compound  space group  functional  real permittivity ε′ at 633 nm  ε″(633 nm)
Pr2Ni2Cd  P4/mbm  DFT-r2SCAN  -4.7  23
Zn5GaAl2  Pbam  DFT-r2SCAN  -24  21
Ti3MoC4  R-3m  DFT-r2SCAN  6.6  14
SrIr  P63/mmc  DFT-r2SCAN  2.9  15
Sc4Pd2AuZn  R-3m  DFT-r2SCAN  -3.8  6.6
RhIrPd  P-3m1  DFT-r2SCAN  -29  28
Zr4FeRh  I422  DFT-r2SCAN  -6.1  22
Mg3Cu2AgIn3  P-62m  DFT-r2SCAN  -19  27
Zr3AuN  Cmcm  DFT-r2SCAN  0.84  22
Y2CuAu3  P4mm  DFT-r2SCAN  -1.8  21
SrCoRuAs2  I-4m2  DFT-r2SCAN  1.3  17
C18H12AuS12  P-1  r²SCAN+rVV10  4.7  0.27
Sr4RhAg2  C2/m  DFT-r2SCAN  -6.2  10
BaSrAl2Si2  P-3m1  DFT-r2SCAN  11  6.6
Sc5MgRu4  P4/mmm  DFT-r2SCAN  3.5  13
AcPdGa  P-6m2  DFT-r2SCAN  -12  11
D03 triiron aluminide  -  DFT-r2SCAN  -2.9  20
Ca2Ag4Ga3Al  P-4m2  DFT-r2SCAN  -17  13
MgIr5Al4  P4/mmm  DFT-r2SCAN  1.3  15
Dy4CrGa12  Im-3m  DFT-r2SCAN  -6.1  25
La2Ag2Si3  Cmcm  DFT-r2SCAN  7.3  22
Tb2OsB6  Pbam  DFT-r2SCAN  14  14
TaW2  Cmcm  DFT-r2SCAN  -2.2  24
MgIr2Al  Fm-3m  DFT-r2SCAN  2.8  11